* clean W(110), reaction Mo(PhEt)2 → C16H19Mo* + H* (by C-H scission; Mo(PhEt)2 = bis(ethylbenzene)molybdenum) at a full inhibitor layer of bis(dimethylamino)dimethylsilane (bound by SiMe2(NMe2)2 → SiC4H12N* + C2H6N*; 1.3 per nm²), surface cell area 1.48 nm², p = 10 Pa: transition-state theory on r2SCAN+rVV10 (remark: not checked against measurements; the inhibitors move aside, over an unknown barrier; with estimated vibrations) k<sub>B</sub> T² d ln k/dT for the reaction from the adsorbed state at 250 °C 0.96 eV, log10 A (s⁻¹), reaction from the adsorbed state, 250 °C 11.6, log10 of the rate constant from the adsorbed state in s⁻¹ at 250 °C 2.4, log10 of the reverse rate constant in s⁻¹ at 250 °C -0.8
* clean Ru(0001), reaction TiBr4 → TiBr3* + Br*, surface cell area 1.01 nm², p = 10 Pa: transition-state theory on rev-vdW-DF2//r2SCAN+rVV10 (remark: this method missed its lab check on sticking probabilities; a higher saddle may lie on the way; other bonds change too; the adsorbed molecule has a nearly broken bond) k<sub>B</sub> T² d ln k/dT for the reaction from the adsorbed state at 250 °C 0.07 eV, log10 of the rate constant from the adsorbed state in s⁻¹ at 250 °C 12.0, log10(forward TOF / s⁻¹) at 250 °C, without the back reaction 4.1
* non-crystalline SiO<sub>2</sub> with 4.1 surface OH groups per square nanometer, reaction O-H* + Ge2H6 → O-GeH2(GeH3)* + H2, surface cell area 1.45 nm², p = 10 Pa: transition-state theory on HSE06-D3(BJ)//r2SCAN+rVV10 (remark: r2SCAN+rVV10 missed its lab check on sticking probabilities; one patch of a glass that a learned potential made; the slab has a lower form) k<sub>B</sub> T² d ln k/dT for the reaction from the adsorbed state at 250 °C 1.84 eV, log10 of the rate constant from the adsorbed state in s⁻¹ at 250 °C -6.1, log10 of the reverse rate constant in s⁻¹ at 250 °C -6.4, log10 of the reaction probability at 250 °C -16.1
* clean Cu(111), reaction SiMe3(NEt2) → C7H18NSi* + H* (by C-H scission; SiMe3(NEt2) = (diethylamino)trimethylsilane), surface cell area 0.88 nm², p = 10 Pa: transition-state theory on rev-vdW-DF2//r2SCAN+rVV10 (remark: this method missed its lab check on sticking probabilities) k<sub>B</sub> T² d ln k/dT for the reaction from the adsorbed state at 250 °C 0.53 eV, log10 of the rate constant from the adsorbed state in s⁻¹ at 250 °C 7.6, log10 of the reverse rate constant in s⁻¹ at 250 °C 12.5, log10 of the reaction probability at 250 °C -4.1
* a-Si<sub>3</sub>N<sub>4</sub> surface bearing 4.3 NH<sub>2</sub> groups and 4.3 NH groups per nm², reaction [C5H7O2]* + Mo(CO)6 → [C5H7O2]Mo(CO)5* + CO at a full inhibitor layer of acetylacetone (enol) (bound by Hacac + NH2* → C5H7O2* + NH3; 3.4 per nm²), less one molecule per cell,, surface cell area 1.16 nm², p = 10 Pa: transition-state theory on rev-vdW-DF2//r2SCAN+rVV10 (remark: not checked against measurements; an unconfirmed saddle; its edge-sharing tetrahedra may be unusually reactive; one patch of a glass that a learned potential made; the slab has a lower form; with estimated vibrations) k<sub>B</sub> T² d ln k/dT for the reaction from the adsorbed state at 250 °C 1.22 eV, log10 of the rate constant from the adsorbed state in s⁻¹ at 250 °C 0.8, log10 of the reverse rate constant in s⁻¹ at 250 °C 5.8, log10 of the reaction probability at 250 °C -11.5
* amorphous HfO2 with 6.7 OH per nm², reaction [C4H10O3P]H* + Hf(MeCp)2Me(OMe) → [C4H10O3P]Hf(MeCp)2(OMe)* + CH4 (Hf(MeCp)2Me(OMe) = methoxo(methyl)bis(methylcyclopentadienyl)hafnium) at a full inhibitor layer of butylphosphonic acid (bound by BuPO3H2 + OH* → PC4H10O3* + H2O; 3.3 per nm²), 1.19 nm² cell, gas at 10 Pa: transition-state theory on optB88-vdW//r2SCAN+rVV10 (remark: not checked against measurements; one patch of a glass that a learned potential made; with estimated vibrations) k<sub>B</sub> T² d ln k/dT for the reaction from the adsorbed state at 250 °C 0.93 eV, log10 of the rate constant from the adsorbed state in s⁻¹ at 250 °C 3.4, log10 of the reaction probability at 250 °C -5.1
* (0001) surface of wurtzite CoO bearing 5.7 bridging OH groups per square nanometre, representing cobalt native oxide, reaction O-H* + MoO2Cl2 → O-MoO2Cl* + HCl at a full inhibitor layer of acetic acid (bound by AcOH + OH* → C2H3O2* + H2O; 5.7 per nm²), less one molecule per cell,, surface cell area 1.40 nm², p = 10 Pa: transition-state theory on r2SCAN+rVV10 (remark: not checked against measurements; a higher saddle may lie on the way; with estimated vibrations) k<sub>B</sub> T² d ln k/dT for the reaction from the adsorbed state at 400 °C 0.82 eV, log10 A (s⁻¹), reaction from the adsorbed state, 400 °C 13.2, log10 of the rate constant from the adsorbed state in s⁻¹ at 400 °C 7.1, log10 of the reverse rate constant in s⁻¹ at 400 °C 10.2, log10 of the reaction probability at 400 °C 0.0
* non-crystalline Al<sub>2</sub>O<sub>3</sub> with 7.2 surface OH groups per square nanometer, reaction [C6H4N3]* + Mo(CO)6 → [C6H4N3]Mo(CO)5* + CO at a full inhibitor layer of benzotriazole (bound by benzotriazole + OH* → C6H4N3* + H2O; 3.6 per nm²), surface cell area 1.11 nm², p = 10 Pa: transition-state theory on rev-vdW-DF2//r2SCAN+rVV10 (remark: not checked against measurements; one patch of a glass that a learned potential made; the slab has a lower form; with estimated vibrations) k<sub>B</sub> T² d ln k/dT for the reaction from the adsorbed state at 250 °C 1.87 eV, log10 of the rate constant from the adsorbed state in s⁻¹ at 250 °C -5.7, log10 of the reverse rate constant in s⁻¹ at 250 °C 4.4, log10 of the reaction probability at 250 °C -18.6
* non-crystalline TiO<sub>2</sub> with 4.1 surface OH groups per square nanometer, reaction O-H* + MoCl5 → O-MoCl4* + HCl at a full inhibitor layer of bis(dimethylamino)dimethylsilane (bound by SiMe2(NMe2)2 + H* → SiC4H12N* + C2H7N; 2.0 per nm²), less one molecule per cell,, surface cell area 1.46 nm², p = 10 Pa: transition-state theory on HSE06-D3(BJ)//r2SCAN+rVV10 (remark: not checked against measurements; one patch of a glass that a learned potential made; with estimated vibrations) k<sub>B</sub> T² d ln k/dT for the reaction from the adsorbed state at 400 °C 1.05 eV, log10 of the rate constant from the adsorbed state in s⁻¹ at 400 °C 5.4, log10 of the reverse rate constant in s⁻¹ at 400 °C 6.6, log10 of the reaction probability at 400 °C -0.4
* Si(100)-(2×1), with one H on each dimer atom, reaction Si-H* + MoCl5 → Si-Cl* + MoHCl4, 1.18 nm² cell, gas at 10 Pa: transition-state theory on optB88-vdW//r2SCAN+rVV10 (remark: r2SCAN+rVV10 missed its lab check on sticking probabilities) k<sub>B</sub> T² d ln k/dT for the reaction from the adsorbed state at 250 °C 0.69 eV, log10 of the rate constant from the adsorbed state in s⁻¹ at 250 °C 5.4, log10 of the reverse rate constant in s⁻¹ at 250 °C 8.2, log10 of the reaction probability at 250 °C -3.5
* clean TiN(100) surface, reaction Mo(PhEt)2 → C16H19Mo* + H* (by C-H scission, on the surface's metal atoms; Mo(PhEt)2 = bis(ethylbenzene)molybdenum) at a full inhibitor layer of aniline (bound by aniline → C6H6N* + ½ H2; 4.5 per nm²), less one molecule per cell,, surface cell area 1.78 nm², p = 10 Pa: transition-state theory on r2SCAN+rVV10 (remark: not checked against measurements; other bonds change too; with estimated vibrations) k<sub>B</sub> T² d ln k/dT for the reaction from the adsorbed state at 250 °C 1.57 eV, log10 A (s⁻¹), reaction from the adsorbed state, 250 °C 12.8, log10 of the rate constant from the adsorbed state in s⁻¹ at 250 °C -2.3, log10 of the reverse rate constant in s⁻¹ at 250 °C 10.8
* Si0.5Ge0.5(100)-(2×1), with one H on each dimer atom, reaction PH3 → PH2* + H* (opening one of the surface's Si-Ge bonds), 1.22 nm² cell, gas at 10 Pa: transition-state theory on optB88-vdW//r2SCAN+rVV10 (remark: r2SCAN+rVV10 missed its lab check on sticking probabilities; one random arrangement of the alloy) k<sub>B</sub> T² d ln k/dT for the reaction from the adsorbed state at 250 °C 1.50 eV, log10 of the rate constant from the adsorbed state in s⁻¹ at 250 °C -3.4, log10 of the reverse rate constant in s⁻¹ at 250 °C -2.8, log10(forward TOF / s⁻¹) at 250 °C, without the back reaction -11.3
* AlN(0001), with NH2 on three in four of the top Al atoms and NH3 on the rest, reaction Ru(C6H6)(chd) → Ru(C6H6)* + chd (Ru(C6H6)(chd) = (benzene)(1,3-cyclohexadiene)ruthenium), 1.00 nm² cell, gas at 10 Pa: transition-state theory on r2SCAN+rVV10 (remark: this method missed its lab check on sticking probabilities; a lower path may exist; a spin crossing wasn't calculated; the path was followed in a higher electronic state; the polar slab has an unscreened field) k<sub>B</sub> T² d ln k/dT for the reaction from the adsorbed state at 250 °C 2.61 eV, log10 A (s⁻¹), reaction from the adsorbed state, 250 °C 14.5, log10 of the rate constant from the adsorbed state in s⁻¹ at 250 °C -10.7, log10 of the reverse rate constant in s⁻¹ at 250 °C 8.3, log10 of the reaction probability at 250 °C -23.0
* Cu2O(100) with 5.6 bridging OH per nm² (a model of copper's native oxide), reaction O-H* + SiMe3(NMe2) → O-SiMe3* + HNMe2 (SiMe3(NMe2) = (dimethylamino)trimethylsilane), 1.43 nm² cell, gas at 10 Pa: transition-state theory on HSE06-D3(BJ)//r2SCAN+rVV10 (remark: r2SCAN+rVV10 missed its lab check on sticking probabilities) k<sub>B</sub> T² d ln k/dT for the reaction from the adsorbed state at 250 °C 0.97 eV, log10 of the rate constant from the adsorbed state in s⁻¹ at 250 °C 2.6, log10 of the reverse rate constant in s⁻¹ at 250 °C -5.2, log10 of the reaction probability at 250 °C -5.8
* clean Mo(110), reaction [C4H10O3P]* + Mo(CO)6 → [C4H10O3P]Mo(CO)5* + CO at a full inhibitor layer of butylphosphonic acid (bound by BuPO3H2 → PC4H10O3* + ½ H2; 5.9 per nm²), less one molecule per cell,, surface cell area 1.54 nm², p = 10 Pa: transition-state theory on r2SCAN+rVV10 (remark: not checked against measurements; from a constrained structure, not a true saddle; the reference layer relaxed to a lower form; with estimated vibrations) k<sub>B</sub> T² d ln k/dT for the reaction from the adsorbed state at 250 °C 5.36 eV, log10 A (s⁻¹), reaction from the adsorbed state, 250 °C 9.0, log10 of the rate constant from the adsorbed state in s⁻¹ at 250 °C -42.7, log10 of the reaction probability at 250 °C -56.0
* clean NiAl(110) surface, reaction [C6H6N]* + MoCl5 → Cl* + [C6H6N]MoCl4 at a full inhibitor layer of aniline (bound by aniline → C6H6N* + ½ H2; 4.3 per nm²), surface cell area 0.92 nm², p = 10 Pa: transition-state theory on optB88-vdW//r2SCAN+rVV10 (remark: not checked against measurements; a lower path may exist; from a constrained structure, not a true saddle; the adsorbed precursor is ionized, so this holds only at about one per cell; the top may be a constrained point on the way into the layer; with estimated vibrations) k<sub>B</sub> T² d ln k/dT for the reaction from the adsorbed state at 400 °C 2.04 eV, log10 of the rate constant from the adsorbed state in s⁻¹ at 400 °C -2.6